With AM05, we obtain for Cr1 Os1 Ru4 Ta6 in Immm, #71 a N(E) within ~0.4 eV of EF of 0.882 states/eV per atom. Calculations on CaBe2Ge2-type LaPt2Ge2 with WC (remark: doubtful: it includes the strain energy of another functional's geometry) yield a formation energy of -0.99 eV per atom.